Computed values

compound & symmetry & case & theory & Curie temperature in feram [K] & polarisation at 425 K in feram [μC/cm²] \\
\hline
KNbO3 & P4mm & kelvin: 425 & dynamics in feram & 426 & 36.7 \\